Simulation summary

crystal  system  method  remark  enthalpy at 298 K relative to the separated reactants [kJ/mol]
post-reactive complex for Nb(CH3)F4 + Al(CH3)3 → Nb(CH3)2F3 + Al(CH3)2F (ligand exchange, gas phase)  spin multiplicity 1  r2SCAN-D4//ωB97X-D3(BJ)  not checked against measurements  -136.7
intermediate in the insertion AlF3(g) + GeH2(g) → Al(GeH2F)F2(g)  spin multiplicity 1, containing both the breaking and the forming bonds  r2SCAN-D4//ωB97X-D3(BJ)  not checked against measurements  -126.8
intermediate of the gas-phase ligand exchange Mo(CH2CHCH2)Cp(CO)2 + Al(CH3)2Cl → MoCpCl(CO)2 + Al(CH2CHCH2)(CH3)2  spin multiplicity 1, containing both the breaking and the forming bonds  r2SCAN-D4//ωB97X-D3(BJ)  not checked against measurements  6.7
intermediate of the gas-phase ligand exchange Nb(CH3O)5 + SiH3N(CH3)2 → Nb(N(CH3)2)(CH3O)4 + SiH3OCH3  spin multiplicity 1, containing both the breaking and the forming bonds  PW6B95-D3(BJ)//ωB97X-D3(BJ)  not checked against measurements  -59.3
an intermediate of the gas-phase protolysis PtCl2(CO)2 + CH3C(O)OH → Pt(CH3C(O)O)Cl(CO)2 + HCl  singlet, whose only reacting bonds are the old H-O and the new Pt-O  PBE0-D3(BJ)//ωB97X-D3(BJ)  not checked against measurements  20.9
product complex of the gas-phase ligand exchange Ti(CH3)2Cp2 + BH3 → TiH(CH3)Cp2 + BH2CH3  spin multiplicity 1  r2SCAN-D4//ωB97X-D3(BJ)  not checked against measurements  -185.2
post-reactive complex for MoO2F2 + BCl3 → MoO2ClF + BCl2F (ligand exchange, gas phase)  spin multiplicity 1  ωB97M-V//ωB97X-D3(BJ)  not checked against measurements  -65.0
the reactant complex of the gas-phase ligand exchange Ni(CH2CHCH2)Cp + Al(N(CH3)2)3 → Ni(N(CH3)2)Cp + Al(CH2CHCH2)(N(CH3)2)2  singlet  r2SCAN-D4//ωB97X-D3(BJ)  not checked against measurements  -29.4
pre-reactive complex for the protonolysis reaction Ir(NH2)F5 + NH3 → Ir(NH2)2F4 + HF in the gas phase  spin multiplicity 4  PBE0-D3(BJ)//ωB97X-D3(BJ)  not checked against measurements; strong spin-orbit coupling is left out  -34.6
reactant complex of the gas-phase protolysis Pt(CH3)2CpF + HF → Pt(CH3)CpF2 + CH4  spin multiplicity 1  ωB97M-V//ωB97X-D3(BJ)  not checked against measurements  -65.2
intermediate of the gas-phase reaction CoCp(CO)2 + Si(OCH3)(OSiH3)3 → Co(CH3O)(CO)2 + Si(OSiH3)3(cyclo[CHCHCHCHCH])  singlet, with both the old and the new bonds; second reactant: a molecular model of a methoxy group; surface modeled: silica  PBE0-D3(BJ)//ωB97X-D3(BJ)  not checked against measurements  184.5
reactant complex of the gas-phase abstraction Ru(PhEt)(chd) + F → Ru(cyclo[C(CH2CH2)CHCHCHCHCH])(chd) + HF  doublet; PhEt: ethylbenzene, chd: 1,3-cyclohexadiene  PBE0-D3(BJ)//ωB97X-D3(BJ)  not checked against measurements  -232.8
intermediate in the gas-phase ligand-exchange reaction MoOF4 + BCl3 → MoOClF3 + BCl2F  spin multiplicity 1, containing both the breaking and the forming bonds  ωB97M-V//ωB97X-D3(BJ)  not checked against measurements  -1.0
complex of RhH(CO)4 with atomic fluorine that precedes the gas-phase abstraction yielding Rh(CO)4 and HF  S = 1/2  ωB97M-V//ωB97X-D3(BJ)  not checked against measurements  -175.5
entrance complex for the Ta(CH2)(CH3)2Cl2 + CHF3 abstraction channel of the gas-phase Ta(CH3)3Cl2 + CF3 reaction  S = 1/2  ωB97M-V//ωB97X-D3(BJ)  not checked against measurements  -7.3
the reactant complex of the gas-phase abstraction Pt(MeCp)(CH3)3 + CF3 → Pt(MeCp)(CH2)(CH3)2 + CHF3  doublet  r2SCAN-D4//ωB97X-D3(BJ)  not checked against measurements  -6.6
entrance-channel complex for gas-phase formation of MoO(SiHCl2)Cl3 from MoOCl4 and SiHCl by insertion  spin multiplicity 1  PBE0-D3(BJ)//ωB97X-D3(BJ)  not checked against measurements  -97.2
intermediate of the gas-phase protolysis Pt(CH3)3Cp + HBr → Pt(CH3)2CpBr + CH4  spin singlet, having only the reactant's Pt-C and the product's H-C among the reacting bonds  PBE0-D3(BJ)//ωB97X-D3(BJ)  not checked against measurements  94.9
product-complex minimum on the gas-phase potential energy surface for the protolysis TiH2Cl2 + H2 → TiH3Cl + HCl  spin multiplicity 1  r2SCAN-D4//ωB97X-D3(BJ)  not checked against measurements  177.7
intermediate of the gas-phase reaction HfCl4 + Si(OH)3(Si(OH)3) → Hf(Si(OH)3)Cl3 + SiCl(OH)3  singlet, whose only reacting bonds are the old Si-Si and the new Si-Cl, off the path; second reactant: a molecular model of an oxygen vacancy, which is an Si-Si bond; surface modeled: silica  r2SCAN-D4//ωB97X-D3(BJ)  not checked against measurements  -96.5
complex of Al(C2H5)3 with atomic fluorine that precedes the gas-phase abstraction yielding Al(C2H4)(C2H5)2 and HF  S = 1/2  r2SCAN-D4//ωB97X-D3(BJ)  not checked against measurements  -414.7
pre-reaction complex of the gas-phase protolysis ZrF4 + HN(CH3)2 → Zr(N(CH3)2)F3 + HF  spin multiplicity 1  PBE0-D3(BJ)//ωB97X-D3(BJ)  not checked against measurements  -105.0
intermediate in the insertion MoI4(g) + SiF2(g) → Mo(SiF2I)I3(g)  triplet, with both the old and the new bonds, off the path  PBE0-D3(BJ)//ωB97X-D3(BJ)  not checked against measurements  -95.6
the product complex of the gas-phase protolysis TiHCl3 + H2 → TiH2Cl2 + HCl  singlet  PBE0-D3(BJ)//ωB97X-D3(BJ)  not checked against measurements  154.6
post-reactive complex for Ta(CH3)3Cl2 + Zn(C2H5)2 → Ta(C2H5)(CH3)2Cl2 + Zn(C2H5)(CH3) (ligand exchange, gas phase)  spin multiplicity 1  r2SCAN-D4//ωB97X-D3(BJ)  not checked against measurements  -29.4
reactant complex of the gas-phase ligand exchange Hf(N(CH3)2)3Cp + AlCl3 → Hf(N(CH3)2)3Cl + AlCpCl2  spin multiplicity 1  PBE0-D3(BJ)//ωB97X-D3(BJ)  not checked against measurements  -189.5
the reactant complex of the gas-phase protolysis InCl3 + CH3C(O)OH → In(CH3C(O)O)Cl2 + HCl  singlet  PW6B95-D3(BJ)//ωB97X-D3(BJ)  not checked against measurements  -99.9
entrance-channel complex for gas-phase formation of CH3SiHClSiCl(CH3)CH3 from SiCl(CH3)3 and SiHCl by insertion  spin multiplicity 1  r2SCAN-D4//ωB97X-D3(BJ)  not checked against measurements  -39.4
pre-reactive complex for the protonolysis reaction WOF4 + PH3 → WO(PH2)F3 + HF in the gas phase  spin multiplicity 1  ωB97M-V//ωB97X-D3(BJ)  not checked against measurements  -42.8
the reactant complex of the gas-phase protolysis Ru(acac)2(CO)2 + H2O2 → Ru(acac)(OOH)(CO)2 + Hacac  singlet; Hacac: acetylacetone (enol), acac: acetylacetonate  r2SCAN-D4//ωB97X-D3(BJ)  not checked against measurements  -42.5
the reactant complex of the gas-phase abstraction Ni(acac)2 + NH2 → Ni(CH3C(O)CHC(CH2)O)(acac) + NH3  quartet; acac: acetylacetonate  ωB97M-V//ωB97X-D3(BJ)  not checked against measurements; a ground state's spin is unsure  -64.6
association complex formed by GaF3 and SiCl(CH3)3 in the gas phase before they exchange ligands to yield GaClF2 and SiF(CH3)3  spin multiplicity 1  PW6B95-D3(BJ)//ωB97X-D3(BJ)  not checked against measurements  -80.7